Simulation summary

formula; space group; case; functional; remark; result
Hg3V2O6; No. 2; carriers: electrons; HSE06 with spin-orbit coupling where it matters, at 300 K; -; conduction-band DOS effective mass from HSE06 0.88 m_0
LiAuGe2Cl6 (11-20) surface; No. 148; -; r2SCAN meta-GGA; -; specific surface energy 0.06 J/m2
Tb2MgNi6Al8Si; No. 65; -; r2SCAN meta-GGA; -; electron-phonon resistivity at 300 K 12.8 μΩ-cm
wurtzite-derived zinc silicon nitride (320) surface; -; -; r2SCAN meta-GGA; may be polar; specific surface energy 2.36 J/m2